Computed values

At the TASK on r2SCAN geometries level, InGaZnO4 (R3m) with La on 6.25% of the Ga sites (7.7×10²⁰ cm⁻³) (crystal with Ga and Zn in separate layers, periodic array of neutral dopants, at the undoped r2SCAN lattice, no spin-orbit coupling) (remark: not checked against measurements) shows a mean energy of the La f level in the conduction band (above the valence band edge) of 5.92 eV, a bottom of the La f level in the conduction band (above the valence band edge) of 5.81 eV, a top of the La f level in the conduction band (above the valence band edge) of 6.01 eV, a filling of the La f level in the conduction band of 0.0 % and a share on La of the La f level in the conduction band of 39 %.